Simulation summary

TaNb2B6 [P6/mmm] was studied in r²SCAN, where its quadrupole coupling size (Nb) equals 36.9 MHz and its highest NQR line (Nb) equals 6.15 MHz.
TiPd8Zn2 [Immm] was studied in r²SCAN, where its quadrupole coupling size (Zn) equals 2.79 MHz and its highest NQR line (Zn) equals 0.831 MHz.
Within r²SCAN, CaRh5As2 [Immm] is found to have a quadrupole coupling size (As) of 76.5 MHz and a highest NQR line (As) of 39.0 MHz.
Within r²SCAN, CaRuRhP2 [I-4m2] is found to have a quadrupole coupling size (Ru) of 25.6 MHz, a highest NQR line (Ru) of 7.67 MHz, a field gradient Vzz (Rh) of -1.30 ×10²¹ V/m², a field gradient's asymmetry (Rh) of 0.00, a field gradient Vzz (P) of 3.77 ×10²¹ V/m² and a field gradient's asymmetry (P) of 0.43.